Calculated properties

crystal	case	method	remark	result
substitutional C on the Si site at the CoSi2(001)/Si(001) interface, sevenfold structure	1.69×10¹⁴ cm⁻²	DFT (r2SCAN)	another sort of site lies lower; the contact is strongly strained; an idealized interface; this method failed its lab check	relative energy when substituting for Si in the bulk-like region of Si (main interface site = 0) -0.05 eV; energy change on moving the dopant from the main interface site to the Si lattice site in the seventh atomic layer on the Si side -0.08 eV; relative energy (Si site in the 3rd Si atomic layer vs. main interface site) 0.00 eV; energy difference ΔE (substitutional site in the 2nd Si atomic plane minus main interfacial site) 0.41 eV; energy difference ΔE for Si-site substitution in the first Si atomic layer, measured from the main interface site 0.66 eV; energy change on moving from the main interface site to an interstitial site in the interface 0.03 eV
arsenic replacing germanium at the interface between NiGe(212) and Ge(001)	1.55×10¹⁴ cm⁻²	DFT (r2SCAN)	the contact is strongly strained; an idealized interface; this method failed its lab check	relative energy when substituting for Ge in the bulk-like region of Ge (main interface site = 0) 0.89 eV; energy change on moving the dopant from the main interface site to the Ge lattice site in the seventh atomic layer on the Ge side 0.73 eV; relative energy (Ge site in the 3rd Ge atomic layer vs. main interface site) 0.22 eV; energy difference ΔE (substitutional site in the 2nd Ge atomic plane minus main interfacial site) 0.10 eV; energy difference ΔE for Ge-site substitution in the first Ge atomic layer, measured from the main interface site 0.00 eV; energy change on moving the impurity from the main interface site to the Ge site in the bulk of NiGe 0.25 eV